First-principles data

Formula	Case	Method	Remark	Result
the aqueous equilibrium [TeF2(OH)2] + HF ⇌ [TeF3(OH)] + H2O	-	r2SCAN-D4/SMD//B3LYP-D4 with no outer waters	not checked against measurements, and ωB97M-V/SMD's mean absolute error on binding constants is 9.3 log units	log K value for the reaction at 25 °C 1.4
aqueous [TeO(C₂H₄NO₂)(OH)₄]⁻ + C₂H₅NO₂ ⇌ [TeO₂(C₂H₄NO₂)₂(OH)]⁻ + 2 H₂O	ligand, in any protonation state: glycinate	ωB97M-V/SMD//B3LYP-D4 with 12 explicit outer waters	not checked against measurements, and ωB97M-V/SMD's mean absolute error on binding constants is 2.5 log units	log K value for the reaction at 25 °C -7.2; standard free energy of reaction (ΔG°_r, 25 °C) 41.4 kJ mol⁻¹
the aqueous equilibrium [WO2(C2O4)(OH)2]²⁻ + C2H2O4 ⇌ [WO2(C2HO4)(C2O4)(OH)]²⁻ + H2O	ligand, in any protonation state: oxalate	ωB97M-V/C-PCM//B3LYP-D4 with no outer waters	not checked against measurements, and ωB97M-V/SMD's mean absolute error on binding constants is 9.3 log units	log K value for the reaction at 25 °C 7.9
formation of [ReO₃(C₆H₅O₂)(H₂O)] and H₂O from [ReO₃(OH)(H₂O)] and C₆H₆O₂ in aqueous solution	ligand, in any protonation state: catecholate	ωB97M-V/SMD//B3LYP-D4 with no outer waters	not checked against measurements, and ωB97M-V/SMD's mean absolute error on binding constants is 9.3 log units	log K value for the reaction at 25 °C -2.4; standard free energy of reaction (ΔG°_r, 25 °C) 13.9 kJ mol⁻¹
formation of [Hf(C₂H₄NO₂)₂(OH)₄]²⁻ from [Hf(C₂H₄NO₂)(OH)₅]²⁻ and C₂H₅NO₂ in aqueous solution with release of H₂O	ligand, in any protonation state: glycinate	ωB97M-V/C-PCM//B3LYP-D4 with no outer waters	not checked against measurements, and ωB97M-V/SMD's mean absolute error on binding constants is 9.3 log units	log K value for the reaction at 25 °C 5.7
the aqueous equilibrium [Ru(OH)4(H2O)2] + H3PO4 ⇌ [Ru(H2PO4)(OH)3(H2O)2] + H2O	ligand, in any protonation state: phosphate	ωB97M-V/SMD//B3LYP-D4 with 12 explicit outer waters	not checked against measurements, and ωB97M-V/SMD's mean absolute error on binding constants is 2.5 log units	log K value for the reaction at 25 °C 0.6; standard free energy of reaction (ΔG°_r, 25 °C) -3.4 kJ mol⁻¹
association of [Ge(HPO₄)(OH)₃]⁻ with H₃PO₄ in aqueous solution, yielding [Ge(H₂PO₄)₂(OH)₃]⁻	ligand, in any protonation state: phosphate	ωB97M-V/C-PCM//B3LYP-D4 with no outer waters	not checked against measurements, and ωB97M-V/SMD's mean absolute error on binding constants is 9.3 log units	log K value for the reaction at 25 °C 6.6
reaction of [Ru(OH)₄(H₂O)₂] with C₄H₆O₆ in water to give [Ru(C₄H₃O₆)(OH)(H₂O)₂] and 3 H₂O	ligand, in any protonation state: L-tartrate	PBE0-D3(BJ)/SMD//B3LYP-D4 with 12 explicit outer waters	not checked against measurements, and ωB97M-V/SMD's mean absolute error on binding constants is 2.5 log units	log K value for the reaction at 25 °C 9.0
the aqueous equilibrium [Sn(C2H4NO2)(OH)3(H2O)] + C2H5NO2 ⇌ [Sn(C2H4NO2)2(OH)2] + 2 H2O	ligand, in any protonation state: glycinate	PBE0-D3(BJ)/SMD//B3LYP-D4 with no outer waters	not checked against measurements, and ωB97M-V/SMD's mean absolute error on binding constants is 9.3 log units	log K value for the reaction at 25 °C 7.3
the aqueous equilibrium [Ge(OH)6]²⁻ + C7H6O3 ⇌ [Ge(C7H4O3)(OH)4]²⁻ + 2 H2O	ligand, in any protonation state: salicylate	LC-ωPBE-D3(BJ)/SMD//B3LYP-D4 with no outer waters	not checked against measurements, and ωB97M-V/SMD's mean absolute error on binding constants is 9.3 log units	log K value for the reaction at 25 °C 14.4
the aqueous equilibrium [Ge(H2SiO4)(OH)4]²⁻ + H4SiO4 ⇌ [Ge(H3SiO4)2(OH)4]²⁻	ligand, in any protonation state: silicate	r2SCAN-D4/SMD//B3LYP-D4 with no outer waters	not checked against measurements, and ωB97M-V/SMD's mean absolute error on binding constants is 9.3 log units	log K value for the reaction at 25 °C 5.7
association of [WO₃(OH)]⁻ with C₂H₅NO₂ in aqueous solution, yielding [WO₂(C₂H₄NO₂)(OH)₂]⁻	ligand, in any protonation state: acetohydroxamate	r2SCAN-D4/SMD//B3LYP-D4 with 12 explicit outer waters	not checked against measurements, and ωB97M-V/SMD's mean absolute error on binding constants is 2.5 log units	log K value for the reaction at 25 °C 5.6
reaction of [NbO(OH)₃(H₂O)₂] with C₁₀H₁₆N₂O₈ in water to give [NbO(C₁₀H₁₃N₂O₈)(H₂O)] and 4 H₂O	ligand, in any protonation state: ethylenediaminetetraacetate	ωB97M-V/SMD//B3LYP-D4 with no outer waters	not checked against measurements, and ωB97M-V/SMD's mean absolute error on binding constants is 9.3 log units	log K value for the reaction at 25 °C 15.7; standard free energy of reaction (ΔG°_r, 25 °C) -89.4 kJ mol⁻¹
formation of [Ge(C₆H₄NO₂)(OH)₅]²⁻ from [Ge(OH)₆]²⁻ and C₆H₅NO₂ in aqueous solution with release of H₂O	ligand, in any protonation state: picolinate	ωB97M-V/SMD//B3LYP-D4 with 12 explicit outer waters plus a DLPNO-CCSD(T) correction found without them	not checked against measurements, and ωB97M-V/SMD's mean absolute error on binding constants is 2.5 log units	log K value for the reaction at 25 °C 3.5
formation of [Ge(C₄H₅O₅)(OH)₃] and H₂O from [Ge(OH)₄] and C₄H₆O₅ in aqueous solution	ligand, in any protonation state: L-malate	ωB97M-V/SMD//B3LYP-D4 with no outer waters	not checked against measurements, and ωB97M-V/SMD's mean absolute error on binding constants is 9.3 log units	log K value for the reaction at 25 °C -2.7; standard free energy of reaction (ΔG°_r, 25 °C) 15.5 kJ mol⁻¹
reaction of [TaOF₂(OH)₂(H₂O)]⁻ with HF in water to give [TaOF₃(OH)(H₂O)]⁻ and H₂O	-	LC-ωPBE-D3(BJ)/SMD//B3LYP-D4 with no outer waters	not checked against measurements, and ωB97M-V/SMD's mean absolute error on binding constants is 9.3 log units	log K value for the reaction at 25 °C 10.2